DFT results

monoclinic Ni3Ta by DFT (r2SCAN) → Ta 5d electron count per atom (filled states) 4.1, occupied Ta 5d band center relative to the Fermi level -3.44 eV, Ni 3d electron count per atom (filled states) 8.8, occupied Ni 3d band center relative to the Fermi level -2.33 eV
PdRu2Nb [P4/mmm] by DFT (r2SCAN) → Nb 4d electron count per atom (filled states) 4.0, occupied Nb 4d band center relative to the Fermi level -2.93 eV, Ru 4d electron count per atom (filled states) 7.2, occupied Ru 4d band center relative to the Fermi level -2.53 eV, Pd 4d electron count per atom (filled states) 9.0, occupied Pd 4d band center relative to the Fermi level -3.96 eV
Cs2CuHgCl6 [I4/mmm] by r²SCAN+U+rVV10 → Cs 5p electron count per atom (filled states) 6.0, centroid of the occupied Cs 5p PDOS (E_VBM = 0) -6.46 eV, Cu 3d electron count per atom (filled states) 9.4, centroid of the occupied Cu 3d PDOS (E_VBM = 0) -3.41 eV, Hg 5d electron count per atom (filled states) 9.9, centroid of the occupied Hg 5d PDOS (E_VBM = 0) -5.94 eV
Zn2CrSbO6 [P21/m] by r²SCAN+U → Zn 3d electron count per atom (filled states) 9.9, centroid of the occupied Zn 3d PDOS (E_VBM = 0) -5.17 eV, Cr 3d electron count per atom (filled states) 4.1, centroid of the occupied Cr 3d PDOS (E_VBM = 0) -2.13 eV, Sb 5s electron count per atom (filled states) 0.7, centroid of the occupied Sb 5s PDOS (E_VBM = 0) -9.17 eV
Co2Mg3La2 [C2/m] by DFT (r2SCAN) → La 5d electron count per atom (filled states) 2.7, occupied La 5d band center relative to the Fermi level -1.80 eV, La 4f electron count per atom (filled states) 0.2, occupied La 4f band center relative to the Fermi level -1.24 eV, Co 3d electron count per atom (filled states) 7.9, occupied Co 3d band center relative to the Fermi level -2.04 eV
Au2BaTe2 [Pnma] by r²SCAN+rVV10 → Te 5p electron count per atom (filled states) 4.8, centroid of the occupied Te 5p PDOS (E_VBM = 0) -3.16 eV
Ga3ZnCu [P-1] by DFT (r2SCAN) → Cu 3d electron count per atom (filled states) 9.7, occupied Cu 3d band center relative to the Fermi level -3.48 eV, Zn 3d electron count per atom (filled states) 9.9, occupied Zn 3d band center relative to the Fermi level -7.95 eV, Ga 4s electron count per atom (filled states) 1.1, occupied Ga 4s band center relative to the Fermi level -7.17 eV
PuB6 [Pm-3m] by DFT (r2SCAN) → Pu 6d electron count per atom (filled states) 1.6, occupied Pu 6d band center relative to the Fermi level -5.56 eV, Pu 5f electron count per atom (filled states) 5.6, occupied Pu 5f band center relative to the Fermi level -0.84 eV, B 2p electron count per atom (filled states) 2.4, occupied B 2p band center relative to the Fermi level -5.66 eV
AgMg2Y [Cmcm] by DFT (r2SCAN) → Y 4d electron count per atom (filled states) 2.5, occupied Y 4d band center relative to the Fermi level -1.49 eV, Ag 4d electron count per atom (filled states) 9.8, occupied Ag 4d band center relative to the Fermi level -5.54 eV
Pt6Pd5Fe [Immm] by DFT (r2SCAN) → Fe 3d electron count per atom (filled states) 6.3, occupied Fe 3d band center relative to the Fermi level -4.04 eV, Pd 4d electron count per atom (filled states) 9.2, occupied Pd 4d band center relative to the Fermi level -2.88 eV, Pt 5d electron count per atom (filled states) 9.0, occupied Pt 5d band center relative to the Fermi level -3.22 eV
Rh3Co4 [I4/mmm] by DFT (r2SCAN) → Co 3d electron count per atom (filled states) 7.7, occupied Co 3d band center relative to the Fermi level -2.88 eV, Rh 4d electron count per atom (filled states) 8.3, occupied Rh 4d band center relative to the Fermi level -3.00 eV
InAlRuO6 [P-31c] by DFT (r2SCAN) → In 5s electron count per atom (filled states) 0.5, occupied In 5s band center relative to the Fermi level -5.76 eV, In 5p electron count per atom (filled states) 0.7, occupied In 5p band center relative to the Fermi level -4.24 eV, Al 3p electron count per atom (filled states) 0.6, occupied Al 3p band center relative to the Fermi level -4.46 eV
Ga5Ac3SiO14 [P3] by DFT (r2SCAN) → Ac 5f electron count per atom (filled states) 0.4, centroid of the occupied Ac 5f PDOS (E_VBM = 0) -2.15 eV, Si 3p electron count per atom (filled states) 0.9, centroid of the occupied Si 3p PDOS (E_VBM = 0) -4.22 eV, O 2p electron count per atom (filled states) 4.9, centroid of the occupied O 2p PDOS (E_VBM = 0) -2.01 eV
Al3GaLa2 [Fmmm] by DFT (r2SCAN) → La 5d electron count per atom (filled states) 2.1, occupied La 5d band center relative to the Fermi level -1.51 eV, La 4f electron count per atom (filled states) 0.1, occupied La 4f band center relative to the Fermi level -1.34 eV, Ga 4s electron count per atom (filled states) 1.0, occupied Ga 4s band center relative to the Fermi level -6.59 eV
NaPuWO4(SeO4) [I-4] by r²SCAN+U → Pu 6d electron count per atom (filled states) 1.1, centroid of the occupied Pu 6d PDOS (E_VBM = 0) -5.50 eV, Pu 5f electron count per atom (filled states) 5.1, centroid of the occupied Pu 5f PDOS (E_VBM = 0) -0.80 eV, W 5d electron count per atom (filled states) 3.1, centroid of the occupied W 5d PDOS (E_VBM = 0) -5.96 eV
OsLiNa4O6 [C2/m] by DFT (r2SCAN) → Os 5d electron count per atom (filled states) 4.8, centroid of the occupied Os 5d PDOS (E_VBM = 0) -6.21 eV, O 2p electron count per atom (filled states) 5.0, centroid of the occupied O 2p PDOS (E_VBM = 0) -3.17 eV